First-principles data

[ωB97X-D3(BJ)] gas-phase reaction IrCl₃ + N₂H₄ → Ir(NH₂NH)Cl₂ + HCl: reaction entropy at 298 K and 1 bar = -37.9 J/(mol K), zero-point contribution to the reaction enthalpy = -6.1 kJ/mol
[ωB97X-D3(BJ)] the gas-phase protolysis MoO2F2 + CH3CH(CH3)OH → MoO2(CH3CH(CH3)O)F + HF: reaction entropy at 298 K and 1 bar = -29.3 J/(mol K), zero-point contribution to the reaction enthalpy = -6.1 kJ/mol
[ωB97X-D3(BJ)] gas-phase abstraction Cu(P(CH3)3)(acac) + NH2 → Cu(CH3C(O)CHC(CH2)O)(P(CH3)3) + NH3, acac: acetylacetonate: reaction entropy at 298 K and 1 bar = 0.0 J/(mol K), zero-point contribution to the reaction enthalpy = 4.8 kJ/mol
[ωB97X-D3(BJ)] gas-phase reaction Ga(CH₃)₃ + CH₃SH → Ga(CH₃S)(CH₃)₂ + CH₄: reaction entropy at 298 K and 1 bar = -22.7 J/(mol K), zero-point contribution to the reaction enthalpy = 7.3 kJ/mol
[ωB97X-D3(BJ)] the gas-phase protolysis WF4I2 + HI → WF3I3 + HF: reaction entropy at 298 K and 1 bar = 9.1 J/(mol K), zero-point contribution to the reaction enthalpy = 4.9 kJ/mol
[ωB97X-D3(BJ)] gas-phase silylation reaction RuCl₄ + SiHCl₃ → Ru(SiCl₃)Cl₃ + HCl (remark: a ground state's spin is unsure): reaction entropy at 298 K and 1 bar = -24.0 J/(mol K), zero-point contribution to the reaction enthalpy = -4.7 kJ/mol
[ωB97X-D3(BJ)] gas-phase abstraction Rh(cod)Cp + Br → Rh(cyclo[CH2CH2CHCHCH2CHCHCH])Cp + HBr, cod: 1,5-cyclooctadiene: reaction entropy at 298 K and 1 bar = 34.5 J/(mol K), zero-point contribution to the reaction enthalpy = -21.4 kJ/mol
[ωB97X-D3(BJ)] gas-phase protolysis NbCp(CO)4 + HI → NbI(CO)4 + CpH: reaction entropy at 298 K and 1 bar = 25.2 J/(mol K), zero-point contribution to the reaction enthalpy = 9.0 kJ/mol
[ωB97X-D3(BJ)] gas-phase reaction Hf(MeCp)2(CH3)2 + Si(OH)(CH3)(OSiH3)2 → Hf(OSi(CH3)(OSiH3)2)(MeCp)2(CH3) + CH4, second reactant: a molecular model of a silanol beside a methyl; surface modeled: a low-k organosilicate: reaction entropy at 298 K and 1 bar = -73.0 J/(mol K), zero-point contribution to the reaction enthalpy = 3.4 kJ/mol
[ωB97X-D3(BJ)] abstraction W(CH₃)₆(g) + H(g) → W(CH₂)(CH₃)₅(g) + H₂(g) (remark: a species has a lower, rearranged form): reaction entropy at 298 K and 1 bar = 40.7 J/(mol K), zero-point contribution to the reaction enthalpy = -11.4 kJ/mol
[ωB97X-D3(BJ)] the gas-phase ligand exchange Si(CH3)2(OCH3)2 + Al(CH3)3 → Si(CH3)3(OCH3) + Al(CH3O)(CH3)2: reaction entropy at 298 K and 1 bar = 6.2 J/(mol K), zero-point contribution to the reaction enthalpy = 3.2 kJ/mol
[ωB97X-D3(BJ)] gas-phase protolysis Cu(dmap)2 + CH3CH(CH3)OH → Cu(CH3CH(CH3)O)(dmap) + Hdmap, Hdmap: 1-dimethylamino-2-propanol, dmap: 1-dimethylamino-2-propoxide: reaction entropy at 298 K and 1 bar = 31.2 J/(mol K), zero-point contribution to the reaction enthalpy = -1.8 kJ/mol